First-principles data

According to HSE06, TiMoCr2N4 (space group Pmm2) (under an applied pressure of 4.5 GPa) has a computed band gap of 0.00 eV.

According to r²SCAN, In3AlP2Sb2 (space group Cm) has a volume of 28.6 Å³ per atom.

According to EAM (force field), Co7Pd (space group Imm2) has a volume of 11.7 Å³ per atom.

According to r²SCAN, LiFeP (space group P4/nmm) (under an applied pressure of 1.5 GPa) has a volume of 12.9 Å³ per atom.

At the HSEsol level, HfZr3Sn2As2 (space group P3m1) shows a computed band gap of 0.00 eV.

According to SG4, TaPd6Al (space group P4/mmm) (+2% axial strain in the [001] direction) has a volume of 14.7 Å³ per atom.

According to r²SCAN, Co2AlGa2 (space group P-3m1) has a density of states within about 0.2 eV of the Fermi level of 0.771 states/eV per atom, a shear modulus (Hill average) of 80.30 GPa, a Young's modulus (Hill average) of 205.4 GPa, an elastic constant C11 of 262.7 GPa, an elastic constant C12 of 106.5 GPa and an elastic constant C13 of 77.17 GPa.

According to PBEsol, Cd3CaO4 (space group Cmmm) has a volume of 13.1 Å³ per atom.

According to LDA, BaMgNi5P2 (space group P4/mmm) has a density of states within about 0.2 eV of the Fermi level of 0.670 states/eV per atom.

According to r²SCAN+D3(BJ), arsenious oxide (space group R3m) (-2% axial strain in the [1-100] direction) has a mean electron effective mass of 1.24 electron masses.

At the SevenNet-0 (machine-learned potential) level, ZnAl4P4S (space group R3m) shows a volume of 20.6 Å³ per atom.

According to TASK, wolframite-type indium orthotantalate ((001) in-plane biaxial strain of -0.5%) has a computed smallest direct gap of 5.184 eV.

At the WC level, Hf3GeN2 (space group P63/mmc) shows a density of states within about 0.4 eV of the Fermi level of 0.304 states/eV per atom.

According to HSE06, TaNbCo2Si4 (space group P-4m2) (remark: doubtful: it includes the strain energy of another functional's geometry) has a formation energy of -0.13 eV per atom.

At the MS-PBEl level, AlSn (space group P-6m2) shows a density of states within about 0.2 eV of the Fermi level of 0.525 states/eV per atom.

At the PET-MAD-S 1.6 (machine-learned potential) level, Ti3MoSi4 (space group Pmmm) (-1.5% biaxial strain in the (001) plane) shows a volume of 14.2 Å³ per atom.

At the r²SCAN level, Co2GaGe (space group Fm-3m) (cell parameters taken from Co2AlGe) shows a density of states within about 0.2 eV of the Fermi level of 0.317 states/eV per atom, a mean Fermi velocity of 6.359 10⁵ m/s, a spin polarisation near the Fermi level of 26.60 %, a shear modulus (Hill average) of 66.75 GPa, a Young's modulus (Hill average) of 180.7 GPa and an elastic constant C11 of 298.6 GPa.

According to r²SCAN, FeTeCl7 (space group P1) (under an applied pressure of 2 GPa) has a net magnetic moment of 0.56 μB per atom.

At the r²SCAN level, ZrNbCu2Sn4 (space group Cm) (under an applied pressure of 8 GPa) shows a longest distance from Zr to its first shell of neighbours of 3.101 Å and a change in volume of -6.116 %.

At the HSE06 level, Pd3Sb2 (space group Ibam) shows a computed band gap of 0.00 eV.

According to r²SCAN, Na2MoF6 (space group P-31m) has a lattice constant a of 5.442 Å, a lattice constant c of 4.639 Å, a density of 3.572 g/cm³, a mean distance to the nearest neighbour of 2.036 Å, a shortest distance from Na to its first shell of neighbours of 2.266 Å and a longest distance from Na to its first shell of neighbours of 2.266 Å.

According to MACE-MPA-0+D3(BJ) (machine-learned potential), C3H7NO2Te (space group P212121) (remark: doubtful: it relaxed to a cell whose proportions differ from the given one's by over 8%) has a volume of 10.7 Å³ per atom.

According to HSE06, AuVF6 (space group R-3) (cell parameters taken from AgVF6) has a computed smallest direct gap of 1.546 eV.

According to r²SCAN, Ni2Cu4Al9 (space group P-3m1) (under an applied pressure of 10 GPa) has a volume of 13.2 Å³ per atom.